Calculated properties

Compound	Symmetry	Case	Functional	Remark	Result
the reaction Ta(CH3)2(NH3)Cl2* → Ta(CH3)2Cl2* + NH3* on N-terminated ε-TaN(10-11)	-	-	harmonic transition-state theory on optB88-vdW//rev-vdW-DF2	the same calculation in rev-vdW-DF2 missed its lab check on barriers; a stray imaginary mode, so a lower structure may lie near	log10 of the forward rate coefficient in s⁻¹ at 200 °C 4.5; log10 of the forward rate coefficient in s⁻¹ at 300 °C 6.1; log10 of the forward rate coefficient in s⁻¹ at 400 °C 7.3; base-10 logarithm of the per-site reverse rate constant in s⁻¹ at 300 °C and unit coverages -0.1
α-In2Se3 bilayer whose upper layer (4-fold side up) shifts laterally from BaCcB to CbAaC over an AbBcA lower layer (4-fold side down)	-	under -1% biaxial strain, stacking listed bottom to top, anions in uppercase	rev-vdW-DF2	not checked against measurements; a layer's own planes slip at some shifts, so it may keep its form only by symmetry; sensitive to the choice of valence shells	shear domain wall energy (Frenkel-Kontorova model) 0.668 eV/nm; tensile domain-wall energy per unit length in the FK model 1.232 eV/nm; tensile domain wall width (Frenkel-Kontorova model) 6.09 nm
PtO2 adsorbed on Pt(111)	-	-	optB88-vdW//rev-vdW-DF2	the same calculation in rev-vdW-DF2 missed its lab check on binding energies	harmonic Gibbs free energy of adsorption at 10 Pa and 200 °C -1.64 eV; harmonic Gibbs free energy of adsorption at 10 Pa and 300 °C -1.37 eV; harmonic Gibbs free energy of adsorption at 10 Pa and 400 °C -1.11 eV
V_O defect in amorphous In-Ga-Zn oxide, In/Ga/Zn = 1/4/1	-	structure 2, 174 atoms per cell	HSE06 + transition-state theory with r2SCAN prefactors	a learned potential made the glass; not checked against measurements	activation energy of the defect diffusion coefficient, charge +2, 100–400 °C 1.14 eV; log10 of the Arrhenius prefactor of the diffusivity in cm²/s for charge +2 between 100 and 400 °C -1.9
TiN(001)/a-SiO2/TiN(001) MIM structure with 1.7 added oxygen atoms per nm²	-	O atom (bonded to 2 Si at 1.62 to 1.71 Å with an angle of 96°; 2.5 Å from the defect's centre; 3.8 Å into the amorphous SiO2 from the electrode's outer plane) at interstitial H (2.0 Å into the amorphous SiO2 from the electrode's outer plane) in a stack	r2SCAN ΔSCF	atoms' shifts narrowly missed their lab check; one small model of the interface; the oxide's binding energies are probably too high	O 1s BE (vs. E_F, calibrated to one measured line) 531.47 eV
quartz (silica)	P3221	C–Ge defect pair (CO–GeSi), charge -1, spin 1/2, about C1 symmetry, nucleus: O with 2 Si at 1.60 to 1.65 Å, 2.81 Å from the atom with the most spin	HSE06	-	Fermi contact hyperfine coupling a_iso of ¹⁷O -8.02 MHz; uniaxial hyperfine constant b of the oxygen-17 nucleus (A∥ = a + 2b) -5.06 MHz; ¹⁷O quadrupole coupling constant -5.04 MHz; η_EFG 0.33; atomic spin population (Voronoi partitioning) 0.030 electrons; site-projected net spin of s character (PAW sphere) 0.001 electrons
hexagonal lanthanum oxide	-	Sn interstitial migration, path: the lowest for long-range travel within one plane, charge 0	HSE06	not checked against measurements	lowest principal value of the elastic dipole difference, saddle point minus orientation-averaged ground state (positive = expansive) -10.1 eV; middle eigenvalue of ΔP = P_saddle − ⟨P_ground state⟩, with ⟨ ⟩ the average over orientations (positive for lattice expansion) -5.3 eV; highest principal value of the activation elastic dipole tensor (saddle point minus orientation-averaged ground state, positive for expansion) 15.3 eV
tetragonal (P42/nmc) HfO2 with Si on 6.25% of the cation sites	-	clamped to the polar phase's (001) plane at +2% biaxial strain, in its own lowest orientation, one quasi-random Hf30Si2O64 cell	PBEsol	not checked against measurements; the tetragonal cell is distorted, and is tetragonal only on average	⟨ε_∞⟩ 4.90
In2O3 with an amorphous structure	-	In atom (neighbours O at 2.11, 2.14, 2.20, 2.20 and 2.23 Å; H at 1.90 Å; nearest metal In at 3.11 Å; 1.9 Å from the defect) at interstitial H (charge -1; as H on metal; nearest metals In at 1.9 Å, In at 2.0 Å, In at 2.8 Å, In at 2.8 Å and In at 3.3 Å)	HSE06 ΔSCF on r2SCAN geometries	not checked against measurements; a learned potential made the glass; usually not the lowest form at this charge; without the cell's charged background, about 0.2 eV higher per unit of positive charge	In 3d chemical shift in binding energy, referenced to the average of all In sites in the defect-free film -0.41 eV
InAl7N8	Cm	Si atom occupying a N lattice site (SiN), chemically ordered alloy, host site 2a with 4-fold Al coordination, d_avg = 1.94 Å, μ_Si = -2.71 eV and μ_N = -0.2 eV vs. the elements	r2SCAN with HSE06 band edges	not checked against measurements	defect formation energy at the valence band maximum (q = +2) 6.66 eV; defect formation energy at the valence band maximum (q = +1) 7.91 eV; defect formation energy at the valence band maximum (q = 0) 9.98 eV; defect formation energy at the valence band maximum (q = -1) 12.76 eV; energy of defect formation with the Fermi level at the gap centre 9.98 eV
CH3CH(CH3)NH2 on Al-terminated θ-CuAl2(001)	-	-	rev-vdW-DF2	this method missed its lab check	surface binding energy of the adsorbate, E_b (negative if bound) -1.17 eV; formation energy taking CH4(g), NH3(g) and H2(g) as reference states 0.91 eV
slab model of the orthorhombic Pca21 ZrO2 (101) surface (free-standing, 12 cation layers)	-	polarized along c, with F⁻ adsorbates on the positive surface and fluorine substituted for oxygen on the negative, each at a coverage of 1 per 37 Å²	r2SCAN+rVV10	not checked against measurements	vertical distance from cation layer 7 to cation layer 8, counted from the surface with positive bound charge 1.825 Å; vertical distance from cation layer 8 to cation layer 9, counted from the surface with positive bound charge 1.842 Å; vertical distance from cation layer 9 to cation layer 10, counted from the surface with positive bound charge 1.800 Å; vertical distance from cation layer 10 to cation layer 11, counted from the surface with positive bound charge 1.937 Å; vertical distance from cation layer 11 to cation layer 12, counted from the surface with positive bound charge 1.655 Å